Computed values

Task: estimate the r2SCAN+U, with HSE06's ε∞ result for gamma-CoV2O6 (P-1).
Answer: wavenumber of the highest vibrational mode at the Brillouin zone center with TO–LO splitting 1024 1/cm and largest principal refractive index 2.35

Q: What does r2SCAN+U, with HSE06's ε∞ give for inverse trirutile Cr2WO6?
A: The wavenumber of the highest vibrational mode at the Brillouin zone center with TO–LO splitting is 861 1/cm.

Q: What does r2SCAN+U, with HSE06's ε∞ give for monoclinic ZrVO4 (P2/c, monoclinic)?
A: The wavenumber of the highest vibrational mode at the Brillouin zone center with TO–LO splitting is 848 1/cm and the largest principal refractive index is 2.45.

Task: estimate the r2SCAN+U, with HSE06's ε∞ result for orthorhombic Mn2SiO4 (manganese orthosilicate) (Pnma, orthorhombic).
Answer: wavenumber of the highest vibrational mode at the Brillouin zone center with TO–LO splitting 1027 1/cm and birefringence Δn at zero frequency 0.289